Computed values

Task: estimate the GGA-PBEsol result for VMnAl2 [F-43m].
Answer: volume per atom 12.6 Å³/atom

Q: What does PET-OMAD-S (machine-learned potential) give for Au5Ga2Ge2 [C2/m]?
A: The volume per atom is 19.3 Å³/atom.